At the HSE06 level, ZrMgO3 [#161] shows a calculated least direct gap of 6.53 eV, a density of 4.75 g/cm³ and an energy above competing phases of 42 meV/atom.
At the r²SCANh level, Sc2InS4 [C2/m] shows a calculated least direct gap of 2.73 eV, a calculated band gap with spin-orbit coupling of 2.61 eV and a density of 3.49 g/cm³.
At the HSE06 level, 12R-AlNaCs2F6 shows a calculated least direct gap of 9.23 eV.
According to HSE06, Cu2CaSiSe4 [#31] has a calculated least direct gap of 2.52 eV, a calculated band gap with spin-orbit coupling of 2.43 eV, a density of 4.46 g/cm³ and an energy above competing phases of 33 meV/atom.
According to r²SCANh, Ca5Sb2Te2 [#64] has a calculated least direct gap of 1.53 eV, a calculated band gap with spin-orbit coupling of 1.36 eV, a density of 4.09 g/cm³ and an energy above competing phases of 30 meV/atom.
At the HSE06 level, Ca(SeH)I [P63mc] shows a calculated least direct gap of 4.77 eV.
According to HSE06, InGeSe3 [#148] has a calculated least direct gap of 1.82 eV and a calculated band gap with spin-orbit coupling of 1.40 eV.
According to HSE06, GdCl3 [#63] has a calculated least direct gap of 4.83 eV.
According to HSE06, In3SiCN3 [Pm] has a calculated least direct gap of 1.88 eV, a density of 6.41 g/cm³ and an energy above competing phases of 330 meV/atom.
According to HSE06, Sn3Ba4O10 [#64] has a calculated least direct gap of 4.69 eV and a calculated band gap with spin-orbit coupling of 4.66 eV.
According to HSE06, IrVSb4C6O6F26 [P1] has a calculated least direct gap of 3.37 eV.
At the HSE06 level, lead-tin yellow type I (SnPb2O4) [#135] shows a calculated least direct gap of 3.31 eV and a calculated band gap with spin-orbit coupling of 3.08 eV.
At the HSE06 level, K2MgWO2(AsO4)2 [P1] shows a calculated least direct gap of 4.79 eV.
According to HSE06, CuIn2PSe2 [I-4m2] has a calculated least direct gap of 0.78 eV and a calculated band gap with spin-orbit coupling of 0.72 eV.
According to HSE06, Ga12BaO19 [#186] has a calculated least direct gap of 4.14 eV, a calculated band gap with spin-orbit coupling of 4.10 eV, a density of 6.31 g/cm³ and an energy above competing phases of 11 meV/atom.
At the HSE06 level, Y3SbO6 [R-3] shows a calculated least direct gap of 3.13 eV and a calculated band gap with spin-orbit coupling of 3.05 eV.